Calculated properties

HSE06-D3//r²SCAN+rVV10 predicts that NH3 adsorbed on Si(111), with one OH on each top Si atom (coverage 0.87 per nm², intact) (remark: not checked against measurements; an idealized termination) has an energy of adsorption, negative when adsorption is favorable of -0.73 eV.
HSE06-D3//r²SCAN+rVV10 gives ZnMe2 adsorbed on amorphous SiO2 with 4.1 OH per nm² (adsorbed as the whole molecule, 0.69 per square nanometre) (remark: the same calculation in r2SCAN+rVV10 missed its lab check; one small patch, and a learned potential made the glass; the surface is metastable, as it has a lower form) an energy of adsorption, negative when adsorption is favorable of -0.72 eV.
r²SCAN+rVV10 gives AlEt3 adsorbed on hydroxylated monoclinic HfO2(-111), with 2.3 terminal OH, 2.3 bridging OH and 2.3 H2O per nm² (coverage 0.76 per nm², intact) (remark: not checked against measurements; counts from the monomer, though the vapour can be largely dimers; a bond of the surface opens) an energy of adsorption, negative when adsorption is favorable of -1.91 eV.